With DFT-r2SCAN, we obtain for VFePd14 (space group P4/mmm) a vanadium electric field gradient (Vzz) of -0.86 ×10²¹ V/m², a V quadrupolar asymmetry parameter ηQ of 0.00, a magnitude of CQ(V) of 1.08 MHz, a position of the highest-frequency peak in the vanadium NQR spectrum of 0.232 MHz, an iron electric field gradient (Vzz) of -2.07 ×10²¹ V/m² and a Fe quadrupolar asymmetry parameter ηQ of 0.00.
Calculations on LaFe4B (space group P6/mmm) with r²SCAN + spin-orbit coupling yield an orbital magnetic moment of boron with spins along c of -0.002 Bohr magnetons and a mL(B) with spins along the a direction of -0.002 Bohr magnetons.
Calculations on Ni₁₂Zr (space group I4/mmm) with r²SCAN + spin-orbit coupling yield an orbital magnetic moment of zirconium with spins along c of -0.008 Bohr magnetons and a mL(Zr) with spins along the a direction of -0.007 Bohr magnetons.
Calculations on a Si-on-Hf antisite defect in HfSrSi₃O₉ (space group P6̄c2) (in the growth that favours it most) with r²SCAN with HSE06 band edges yield a formation energy E_f of the defect with charge +1 for a Fermi level at the top of the valence band of 0.18 eV, a formation energy E_f of the defect with charge 0 for a Fermi level at the top of the valence band of 1.37 eV and a formation energy E_f of the defect with charge -2 for a Fermi level at the top of the valence band of 15.03 eV.
With r²SCAN + spin-orbit coupling, we obtain for C8H5Mn2NO8 (space group P-1) a magnetocrystalline anisotropy constant of 0.0065 MJ/m³ and a MAE of 0.0049 meV per magnetic atom.
With DFT-r2SCAN, we obtain for the 193Ir Mössbauer spectrum of Ga₃Ir₂Ca (space group Cmcm) a quadrupolar splitting for Ir of -3.19 mm/s, an iridium electric field gradient (Vzz) of -20.2 ×10²¹ V/m² and an Ir quadrupolar asymmetry parameter ηQ of 0.37.
With r²SCAN+rVV10, we obtain for moschelite (HgI) (space group I4/mmm) a mercury electric field gradient (Vzz) of -47.5 ×10²¹ V/m², a Hg quadrupolar asymmetry parameter ηQ of 0.00, a magnitude of CQ(Hg) of 445 MHz and a position of the highest-frequency peak in the mercury NQR spectrum of 222 MHz.
With DFT-r2SCAN, we obtain for Sr2IrZn2 (space group C2/m) an iridium electric field gradient (Vzz) of -10.5 ×10²¹ V/m², an Ir quadrupolar asymmetry parameter ηQ of 0.66, a magnitude of CQ(Ir) of 207 MHz and a position of the highest-frequency peak in the iridium NQR spectrum of 111 MHz.
With r²SCAN + spin-orbit coupling, we obtain for LaMn4Al8 (space group I4/mmm) a magnetocrystalline anisotropy constant of -0.29 MJ/m³ and a MAE of -0.094 meV per magnetic atom.
With DFT-r2SCAN, we obtain for Cu2BeSiSe4 (space group I-42m) (remark: signs depend on the cell's orientation) an ionic contribution to the Pockels coefficient r41 of 0.24 pm/V and an ionic contribution to the Pockels coefficient r63 of 0.08 pm/V.
With r²SCAN with HSE06 band edges, we obtain for a Bi self-interstitial in Aurivillius-phase W₂Bi₂O₉ (space group Pbcn) (in the growth that favours it most) a defect formation energy at mid-gap of -0.97 eV.
Calculations on InV(BF4)F2 (space group P1) with r²SCAN + spin-orbit coupling yield a magnetocrystalline anisotropy constant of 0.013 MJ/m³ and a MAE of 0.011 meV per magnetic atom.
Calculations on SnHgCu₂Te₂S₂ (space group C2) with r²SCAN+rVV10 yield an rms displacement u_rms of Sn along [100] at T = 298 K of 0.102 Å, a root-mean-square displacement of tin atoms along b at 298 K of 0.109 Å, a root-mean-square displacement of tin along the c axis at 298 K of 0.110 Å, an rms displacement u_rms of Te along [100] at T = 298 K of 0.113 Å, a root-mean-square displacement of tellurium atoms along b at 298 K of 0.111 Å and a root-mean-square displacement of tellurium along the c axis at 298 K of 0.111 Å.
With DFT-r2SCAN, we obtain for SnZn₂AuCa (space group I4mm) a gold electric field gradient (Vzz) of -8.16 ×10²¹ V/m² and an Au quadrupolar asymmetry parameter ηQ of 0.00.
Calculations on Ga₂Sc₅ (space group Ibam) with DFT-r2SCAN yield a magnetic ordering temperature in the mean-field approximation of 234 K and a paramagnetic Curie–Weiss temperature of 227 K.
Calculations on In₂Rh₄CrSc (space group P4/mmm) with r²SCAN + spin-orbit coupling yield a magnetocrystalline anisotropy constant of 0.50 MJ/m³ and a MAE of 0.40 meV per magnetic atom.